Within r2SCAN on HSE06 geometries, a pair made of an interstitial Cu atom and B substituting for Si (Cu<sub>i</sub>–B<sub>Si</sub>) in alpha-quartz SiO<sub>2</sub> (charge -1, spin 1/2, about C2 symmetry, nucleus: Cu with 2 O at 2.07 Å and 1 Si at 2.34 Å, part of the defect and with the most spin) (remark: transition-metal guests' couplings missed their lab check; this charge is never the stable one; the orbital term is left out, and may be large) is found to have an anisotropic part (A∥ − A<sub>iso</sub>)/2 of the ⁶³Cu hyperfine interaction of 31.9 MHz.